amorphous phase of In-Ga-Zn-O with 3:1:2 cation stoichiometry, In atom (bonded to 5 O; to 7 O without the defect; 2.63 Å from the defect) at an O vacancy (charge +2; the missing O was bonded to 2 In, 1 Ga and 1 Zn; nearest metals In at 2.0 Å, Ga at 2.1 Å, In at 2.6 Å, Zn at 2.8 Å and Zn at 3.2 Å)
functional: DFT-r2SCAN
remark: such values missed their lab check, which had only other elements; a learned potential made the glass; includes a lasting rearrangement of the glass
¹¹⁵In C_Q: 286 MHz
quadrupolar asymmetry parameter η_Q: 0.33

amorphous In2O3, In atom (neighbours O at 2.14, 2.14, 2.16, 2.18 and 2.34 Å; H at 2.04 Å; nearest metal In at 3.14 Å; 2.04 Å from the defect) at an O vacancy holding one H (charge +1; as H on metal; the missing O was bonded to 4 In; nearest metals In at 2.2 Å, In at 2.3 Å, In at 2.3 Å, In at 2.6 Å and In at 3.9 Å)
functional: DFT-r2SCAN
remark: such values missed their lab check, which had only other elements; a learned potential made the glass
¹¹⁵In C_Q: 111 MHz
quadrupolar asymmetry parameter η_Q: 0.71

amorphous phase of In-Ga-Zn-O with 4:2:3 cation stoichiometry, In atom (bonded to 5 O; 3.05 Å from the defect) at an O vacancy holding one H (charge -1; as H on metal; the missing O was bonded to 1 In, 1 Ga and 2 Zn; nearest metals Zn at 1.6 Å, Ga at 1.7 Å, Zn at 2.0 Å, In at 2.6 Å and Zn at 3.2 Å)
functional: LAK on r2SCAN geometries
remark: such values missed their lab check, which had only other elements; a learned potential made the glass; it may ionize in a larger cell; metals trap two of the electrons, and in HSE06 such forms are almost never as stable as charge +1
¹¹⁵In C_Q: 200 MHz

amorphous InGaO_x (In/Ga = 1/2), In atom (bonded to 6 O; 3.21 Å from the defect) at interstitial H (charge -1; as a hydroxyl; nearest metals Ga at 2.4 Å, Ga at 2.5 Å, Ga at 2.8 Å, In at 2.9 Å and In at 3.2 Å)
functional: DFT-r2SCAN
remark: such values missed their lab check, which had only other elements; a learned potential made the glass; metals trap two of the electrons, and in HSE06 such forms are almost never as stable as charge +1; includes a lasting rearrangement of the glass
¹¹⁵In C_Q: 243 MHz
quadrupolar asymmetry parameter η_Q: 0.54

amorphous InGaO_x (In/Ga = 1/1), In atom (bonded to 5 O; 3.95 Å from the defect) at interstitial H (charge +1; as a hydroxyl; nearest metals Ga at 2.4 Å, Ga at 2.4 Å, In at 2.8 Å, In at 2.9 Å and Ga at 3.0 Å)
functional: DFT-r2SCAN
remark: such values missed their lab check, which had only other elements; a learned potential made the glass; includes a lasting rearrangement of the glass; the sign means little, as η is near 1
¹¹⁵In C_Q: -190 MHz
quadrupolar asymmetry parameter η_Q: 0.95

amorphous phase of In-Ga-Zn-O with 3:2:1 cation stoichiometry, In atom (bonded to 5 O and 1 H; to 6 O without the defect; 2.24 Å from the defect) at an O vacancy holding two H (charge +2; as one H on metal and a hydroxyl; the missing O was bonded to 3 In and 1 Ga; nearest metals In at 2.1 Å, In at 2.2 Å, Ga at 2.4 Å, In at 2.4 Å and Ga at 3.7 Å)
functional: DFT-r2SCAN
remark: such values missed their lab check, which had only other elements; a learned potential made the glass
¹¹⁵In C_Q: 282 MHz
quadrupolar asymmetry parameter η_Q: 0.86

amorphous In-Ga-Zn oxide (In:Ga:Zn = 5:1:6), In atom (bonded to 6 O; 3.95 Å from the defect) at an O vacancy holding one H (charge -1; as H on metal; the missing O was bonded to 4 In; nearest metals In at 1.5 Å, In at 2.1 Å, In at 2.2 Å, In at 2.5 Å and Zn at 3.7 Å)
functional: DFT-r2SCAN
remark: such values missed their lab check, which had only other elements; a learned potential made the glass; it may ionize in a larger cell; metals trap two of the electrons, and in HSE06 such forms are almost never as stable as charge +1
¹¹⁵In C_Q: 168 MHz
quadrupolar asymmetry parameter η_Q: 0.55

amorphous InZnO_x (In/Zn = 2/1), In atom (bonded to 5 O at 2.06 to 2.22 Å), defect-free, quenched sample 8
functional: DFT-r2SCAN
remark: such values missed their lab check, which had only other elements; a learned potential made the glass
¹¹⁵In C_Q: 228 MHz
quadrupolar asymmetry parameter η_Q: 0.24